Simulation summary

Task: estimate the PBEsol ΔSCF on r²SCAN+rVV10 geometries result for a surface W atom (bonded to 10 W, and to Cl of the adsorbate; level with the adsorbate-free surface's top heavy atom; one of 2 alike) beside the adsorbed product of the step HfCl4 → HfCl3* + Cl* on bare W(110) (coverage 0.88 per nm²) (remark: its lab check passed, but had no case like this; the product may have lower forms).
Answer: EB(W 4f7/2) (EF = 0, calibrated to one experimental line) 31.25 eV and EB(W 4f7/2) − EB(substrate W 4f7/2) -0.14 eV